Computed values

DFT (PBEsol) predicts that Pt2/Rh(111) (minimum-energy configuration found, non-reacted with the surface) (remark: the same calculation in r2SCAN+rVV10 missed its lab check; the program warned about an electronic state) has a cluster binding energy per atom with respect to atoms in vacuum (> 0 if bound) of 5.46 eV.
rev-vdW-DF2 predicts that a supported Pt_6 cluster on 1L PtSe<sub>2</sub> (1T polytype) (minimum-energy configuration found, non-reacted with the surface) (remark: the same calculation in r2SCAN+rVV10 missed its lab check; rests on an intact structure that is metastable against reacting with the surface; the program warned about an electronic state) has a cluster binding energy per atom with respect to atoms in vacuum (> 0 if bound) of 4.26 eV.
rev-vdW-DF2 predicts that an adsorbed Sb6 cluster on fully H-capped 4H-SiC(0001) (one Si–H bond per top-layer Si) (minimum-energy configuration found, non-reacted with the surface) (remark: the same calculation in r2SCAN+rVV10 missed its lab check) has a cluster binding energy per atom with respect to atoms in vacuum (> 0 if bound) of 2.48 eV, an E_4 + E_2 − E<sub>N</sub> (adsorbed clusters, N the total number of atoms) of 1.23 eV and an E_3 + E_3 − E<sub>N</sub> (adsorbed clusters, N the total number of atoms) of 2.75 eV.
DFT (PBEsol) gives Nb_5 on clean monoclinic HfO<sub>2</sub>(-111) (minimum-energy configuration found, non-reacted with the surface) (remark: the same calculation in r2SCAN+rVV10 missed its lab check; the program warned about an electronic state) a cluster binding energy per atom with respect to atoms in vacuum (> 0 if bound) of 5.71 eV.
r²SCAN+rVV10 gives Mn5 on S-deficient monolayer MoS<sub>2</sub> (freestanding, one S vacancy per 16 top S sites) (minimum-energy configuration found, non-reacted with the surface) (remark: this method missed its lab check; rests on an intact structure that is metastable against reacting with the surface; the flat form isn't level) a cluster binding energy per atom with respect to atoms in vacuum (> 0 if bound) of 2.34 eV.